Q: What does LDA give for an Al(Si) center in beta-yttrium pyrosilicate (C2/m, #12) (16.7% Al doping)?
A: The M_tot per cell is 1 μ_B and the maximum spin magnetic moment on a single atom is 0.404 μ_B.

Q: What does MACE-MPA-0 (machine-learned potential) give for monoclinic Zn₂HgCd₂Te₅ (Cm, #8)?
A: The volume is 33.9 Å³ per atom.